RuPtZnAl in F-43m, neutral Zn-on-Ru antisite, 32-atom cell by BEEF-vdW -> density of states within about 0.4 eV of the Fermi level 0.261 states/eV per atom
Ba3Ga2Ge2 in Immm by GGA-PBEsol -> density of states within about 0.4 eV of the Fermi level 0.480 states/eV per atom
IrRh2W in Amm2, No. 38, neutral Ir on the W site (Ir_{W}) (site 2 of 2), 32-atom cell by HISS -> density of states within about 0.4 eV of the Fermi level 0.563 states/eV per atom
Si6Ti3V2Zr in Pm, No. 6 by rMS-RPBEl -> density of states within about 0.4 eV of the Fermi level 0.621 states/eV per atom
CMgScY2 in P4/mmm, No. 123, neutral Mg on the Sc site (Mg_{Sc}), 40-atom cell by WC -> density of states within about 0.4 eV of the Fermi level 0.915 states/eV per atom
Ga2SbZr5 in Fmmm, No. 69, neutral Ga on the Zr site (Ga_{Zr}) (11-fold site), 32-atom cell by GGA-PBEsol -> density of states within about 0.4 eV of the Fermi level 0.999 states/eV per atom
AlCu4Zn4 in I4/mmm, No. 139 by SCAN+rVV10 -> density of states within about 0.4 eV of the Fermi level 0.233 states/eV per atom
CuGa2InO4 in C2/m, No. 12, neutral In vacancy (V_{In}), 32-atom cell by GGA-PBEsol -> density of states within about 0.4 eV of the Fermi level 0.122 states/eV per atom